DFT results

Ru/o-Hf0.5Zr0.5O2/Ru stack in short circuit ((111)-oriented Pca2_1 film, (0001)-oriented metal), 6 cation planes thick, ordered alloy, hcp Ru strained to fit the film, abrupt single-domain model, polarization counted from cubic fluorite, with 1 O added for each outermost cation at its top interface, polarized toward the top interface; RPBE on r2SCAN+rVV10 geometries (remark: not checked against measurements); Δ(E_CBM − EF) at the top interface relative to the stoichiometric termination 0.56 eV